Computed values

* SrAg2Sn3 [P6/mmm]: MACE-MPA-0 (machine-learned potential) lowest optical phonon at the zone centre (negative if imaginary) -26.88 cm⁻¹
* TiTaB2 [Amm2]: r2SCAN volume 10.9 Å³ per atom
* AcLaTl$_2$Se$_4$ [P2/m]: PBEsol mean electron mass 0.90 electron masses
* BaSrF$_2$ [R$\bar{3}$m]: HSE12s (remark: without LO-TO splitting) top optical phonon 280 cm⁻¹